crystal & symmetry & case & method & remark & E$_{surf}$ [J m⁻²] \\
\hline
C1 N1 Nb1 Ti1 & R3m, No. 160 & (11-20) surface, film 9.3 angstroms in thickness & vdW-DF-C09 & doubtful: it includes the strain energy of another functional's geometry & 3.38 \\
HfTaC2 & R-3m & (11-20) surface, 6.4 Å film & DFT-PBE & - & 3.41 \\
O5 Ta2 & Cmmm, No. 65 & (010) surface, film 19.7 angstroms in thickness & PET-OMAD-S (machine-learned potential) & - & 0.76 \\
wurtzite MgTe & - & (10-10) surface, film 11.9 angstroms in thickness & DFT-r2SCAN & - & 0.35 \\
Mg1 O3 Ti1 & C2/m, No. 12 & (001) surface, film 12.7 angstroms in thickness & DFT-PBEsol & - & 0.63 \\
As1 Ga1 In1 Sb1 & P3m1, No. 156 & (11-20) surface, film 4.4 angstroms in thickness & PW91 & doubtful: it includes the strain energy of another functional's geometry & 0.28 \\
Li & Fm-3m & (001) surface, 10.8 Å film & PET-OMat-S (machine-learned potential) & - & 0.44 \\
hcp Ru & P63/mmc & (10-10) surface, 9.3 Å film & PW91 & doubtful: it includes the strain energy of another functional's geometry & 2.89 \\
Hf1 Nb1 O4 & P2$_{1}$/c, No. 14 & (001) surface, film 5.3 angstroms in thickness & DFT-PBE & - & 1.03 \\
Mg1 O2 Zn1 & P4/mmm, No. 123 & (110) surface, film 12.6 angstroms in thickness & rigid-ion Morse (force field) & - & 1.05 \\
Pb2SeTe & R-3m & (11-20) surface, 6.7 Å film & DFT (LDA) & - & 0.66 \\
Al4 As1 P3 & R3m, No. 160 & (11-20) surface, film 9.8 angstroms in thickness & DFT-PBEsol & - & 0.93 \\
Be3ZnO4 & Amm2 & (010) surface, 6.8 Å film & MACE-MPA-0 (machine-learned potential) & - & 2.62 \\
Au1 Pd1 Sn8 & C222, No. 21 & (010) surface, film 11.6 angstroms in thickness & PET-MAD-S 1.6 (machine-learned potential) & - & 0.41 \\
N1 Ti1 & - & (001) surface, film 6.4 angstroms in thickness & MEAM (force field) & - & 1.31 \\
C1 N4 Zr5 & C2/m, No. 12 & (100) surface, film 9.3 angstroms in thickness & PET-OMAD-S (machine-learned potential) & - & 2.87 \\